Computed values

When SrBe2As2 (No. 164) is calculated with r²SCAN, the ΔEf is -0.72 eV/atom.
We ran r²SCAN on CaPt2Si (No. 180) and found that its volumetric mass density is 9.86 g/cm3, its energy above the convex hull of competing phases is 12 meV/atom, its cohesive energy per atom is 5.60 eV/atom and its DOS at EF is 0.38 per eV per atom.
We ran r²SCAN on TaRh2Zn (No. 225) and found that its average volume per atom is 14.6 Å^3/atom.
When alpha-zirconium nitride iodide (No. 59) is calculated with evGW0, the calculated band gap is 2.97 eV.
When Rb2PdH6 (No. 225) is calculated with r²SCAN, the average volume per atom is 17.2 Å^3/atom.
We ran r2SCAN's bands fitted to HSE06's (with spin-orbit coupling) on InGa2AsTe3 (No. 8) (temperature: 300, bands: hse06, carriers: holes, doping: 19) and found that its band-gap energy of the bands employed, from HSE06 with spin-orbit coupling (SOC) is 1.11 eV.
When NaTl2ScI6 (Fm-3m) is calculated with HSE, the calculated smallest direct band-gap energy Eg,dir is 3.23 eV.
When LuIrH3 (Pm-3m) is calculated with GGA-PBE, the total magnetic moment per atom is 0.00 Bohr magnetons per atom.